First-principles data

the gas-phase dissociative electron attachment e⁻ + Ta(NEtMe) → Ta + NEtMe⁻ by CCSD(T)//ωB97X-D3(BJ) (remark: not checked against measurements; an atom's spin-orbit lowering may be too small) → thermodynamic energy threshold E_thr at 0 K 2.91 eV
gas-phase dissociative electron attachment e⁻ + Mg(OH)(OEt) → Mg(OH)⁻ + OEt by PBE0-D3(BJ)//ωB97X-D3(BJ) (remark: not checked against measurements; a structure keeps a stray imaginary mode) → thermodynamic energy threshold E_thr at 0 K 2.63 eV
Cl atom elimination from TaH2Cl3 upon gas-phase electron capture to leave the TaH2Cl2⁻ anion by B2GP-PLYP-D3(BJ)//ωB97X-D3(BJ) (remark: not checked against measurements) → thermodynamic energy threshold E_thr at 0 K 2.94 eV
dissociative (e,2e) reaction of gas-phase GaOI leading to neutral GaO and the I⁺ ion by r²SCAN-D4//ωB97X-D3(BJ) (remark: not checked against measurements) → thermodynamic energy threshold E_thr at 0 K 12.95 eV
dissociative (e,2e) reaction of gas-phase ZrI3 leading to neutral ZrI2 and the I⁺ ion by r²SCAN-D4//ωB97X-D3(BJ) (remark: not checked against measurements; includes a large, rough spin-orbit shift) → thermodynamic energy threshold E_thr at 0 K 14.12 eV
gas-phase dissociative ionization e⁻ + GaMeI → GaI⁺ + CH3 + 2 e⁻ by ωB97M-V//ωB97X-D3(BJ) (remark: not checked against measurements) → thermodynamic energy threshold E_thr at 0 K 9.99 eV
gas-phase dissociative electron attachment e⁻ + Co(EtCp)H → Co(EtCp)⁻ + H by ωB97M-V//ωB97X-D3(BJ) (remark: not checked against measurements) → thermodynamic energy threshold E_thr at 0 K 2.37 eV
the gas-phase ion-pair formation e⁻ + Zr(NH2)2(NMe2) → Zr(NH2)2⁺ + NMe2⁻ + e⁻ by r²SCAN-D4//ωB97X-D3(BJ) (remark: not checked against measurements) → thermodynamic energy threshold E_thr at 0 K 9.40 eV
polar dissociation of an isolated Pb(OH)3 molecule to Pb(OH)2⁺ and OH⁻ by electron impact by CCSD(T)//ωB97X-D3(BJ) (remark: not checked against measurements) → thermodynamic energy threshold E_thr at 0 K 8.71 eV
dissociative (e,2e) reaction of gas-phase NbOF2 leading to neutral NbF2 and the O⁺ ion by CCSD(T)//ωB97X-D3(BJ) (remark: not checked against measurements; a large triples correction) → thermodynamic energy threshold E_thr at 0 K 20.83 eV
formation of the PtBr(CO)⁺/Br⁻ ion pair in electron collisions with free PtBr2(CO) molecules by ωB97M-V//ωB97X-D3(BJ) (remark: not checked against measurements) → thermodynamic energy threshold E_thr at 0 K 8.37 eV
gas-phase ion-pair formation e⁻ + Mg(iPr)Cl → MgCl⁻ + iPr⁺ + e⁻ by B2GP-PLYP-D3(BJ)//ωB97X-D3(BJ) (remark: not checked against measurements) → thermodynamic energy threshold E_thr at 0 K 7.97 eV
gas-phase dissociative electron attachment e⁻ + AsPhCl2 → AsPhCl + Cl⁻ by B2GP-PLYP-D3(BJ)//ωB97X-D3(BJ) (remark: not checked against measurements) → thermodynamic energy threshold E_thr at 0 K -0.30 eV
gas-phase ion-pair formation e⁻ + GeH2Me → GeHMe⁺ + H⁻ + e⁻ by B2GP-PLYP-D3(BJ)//ωB97X-D3(BJ) (remark: not checked against measurements) → thermodynamic energy threshold E_thr at 0 K 10.14 eV
polar dissociation of an isolated Sr(O2CH)2 molecule to Sr(O2CH)⁺ and O2CH⁻ by electron impact by B2GP-PLYP-D3(BJ)//ωB97X-D3(BJ) (remark: not checked against measurements) → thermodynamic energy threshold E_thr at 0 K 7.32 eV
the gas-phase dissociative electron attachment e⁻ + SiH2Br2 → SiH2Br⁻ + Br by PBE0-D3(BJ)//ωB97X-D3(BJ) (remark: not checked against measurements) → thermodynamic energy threshold E_thr at 0 K 1.97 eV
gas-phase dissociative ionization e⁻ + ZnEt(tBu) → Zn(tBu)⁺ + C2H5 + 2 e⁻ by r²SCAN-D4//ωB97X-D3(BJ) (remark: not checked against measurements) → thermodynamic energy threshold E_thr at 0 K 9.06 eV
gas-phase dissociative electron attachment e⁻ + InMe2(OMe) → InMe(OMe) + CH3⁻ by B2GP-PLYP-D3(BJ)//ωB97X-D3(BJ) (remark: not checked against measurements) → thermodynamic energy threshold E_thr at 0 K 2.59 eV
formation of the ReO2⁺/H⁻ ion pair in electron collisions with free ReO2H molecules by r²SCAN-D4//ωB97X-D3(BJ) (remark: not checked against measurements; a ground state's spin is unsure) → thermodynamic energy threshold E_thr at 0 K 11.78 eV
gas-phase dissociative electron attachment e⁻ + tBuCHO → (CH3)2CCHO + CH3⁻, parent molecule: 2,2-dimethylpropanal by ωB97M-V//ωB97X-D3(BJ) (remark: not checked against measurements) → thermodynamic energy threshold E_thr at 0 K 3.08 eV
gas-phase dissociative ionization e⁻ + Ir(hfac) → Ir + hfac⁺ (rearranged) + 2 e⁻, hfac: hexafluoroacetylacetonato by r²SCAN-D4//ωB97X-D3(BJ) (remark: not checked against measurements; includes a large, rough spin-orbit shift) → thermodynamic energy threshold E_thr at 0 K 13.81 eV
gas-phase dissociative electron attachment e⁻ + GaPhCl2 → GaPhCl⁻ + Cl by r²SCAN-D4//ωB97X-D3(BJ) (remark: not checked against measurements) → thermodynamic energy threshold E_thr at 0 K 2.33 eV
dissociative (e,2e) reaction of gas-phase SiHCl2 leading to neutral SiHCl and the Cl⁺ ion by PBE0-D3(BJ)//ωB97X-D3(BJ) (remark: not checked against measurements) → thermodynamic energy threshold E_thr at 0 K 16.50 eV
Si(OH)⁺ formation from gas-phase SiF(OH) (e⁻ + SiF(OH) → Si(OH)⁺ + F + 2e⁻) by B2GP-PLYP-D3(BJ)//ωB97X-D3(BJ) (remark: not checked against measurements) → thermodynamic energy threshold E_thr at 0 K 13.06 eV
gas-phase dissociative ionization e⁻ + ScCl2(OMe) → ScCl2 + OCH3⁺ (rearranged) + 2 e⁻ by CCSD(T)//ωB97X-D3(BJ) (remark: not checked against measurements) → thermodynamic energy threshold E_thr at 0 K 12.65 eV
gas-phase ion-pair formation e⁻ + ZnMe(OAc) → ZnMe⁺ + OAc⁻ + e⁻ by B2GP-PLYP-D3(BJ)//ωB97X-D3(BJ) (remark: not checked against measurements) → thermodynamic energy threshold E_thr at 0 K 8.58 eV
gas-phase dissociative electron attachment e⁻ + TiCp(OH) → Ti(OH) + Cp⁻ by r²SCAN-D4//ωB97X-D3(BJ) (remark: not checked against measurements; a ground state's spin is unsure) → thermodynamic energy threshold E_thr at 0 K 2.70 eV
gas-phase dissociative electron attachment e⁻ + SiEtCl2 → SiEtCl + Cl⁻ by ωB97M-V//ωB97X-D3(BJ) (remark: not checked against measurements) → thermodynamic energy threshold E_thr at 0 K -0.30 eV
the gas-phase dissociative ionization e⁻ + MnOCl2 → MnCl2⁺ + O + 2 e⁻ by B2GP-PLYP-D3(BJ)//ωB97X-D3(BJ) (remark: not checked against measurements; spin-contaminated) → thermodynamic energy threshold E_thr at 0 K 12.55 eV
gas-phase dissociative electron attachment e⁻ + WEtF5 → WEtF4 + F⁻ by B2GP-PLYP-D3(BJ)//ωB97X-D3(BJ) (remark: not checked against measurements) → thermodynamic energy threshold E_thr at 0 K 0.91 eV
the gas-phase dissociative ionization e⁻ + Cl2O → ClO + Cl⁺ + 2 e⁻ by r²SCAN-D4//ωB97X-D3(BJ) (remark: not checked against measurements) → thermodynamic energy threshold E_thr at 0 K 14.36 eV
formation of the TaCl4⁺/I⁻ ion pair in electron collisions with free TaCl4I molecules by ωB97M-V//ωB97X-D3(BJ) (remark: not checked against measurements) → thermodynamic energy threshold E_thr at 0 K 6.26 eV